{"formula": "NbP", "sg": "F-43m", "xc": "PET-OMat-S (machine-learned potential)", "energy relative to the I41md structure [meV/atom]": 914.8}
{"formula": "NbN", "sg": "Fm-3m, #225", "xc": "WC", "remark": "doubtful: it includes the strain energy of another functional's geometry", "energy relative to the I41md structure [meV/atom]": 138.3}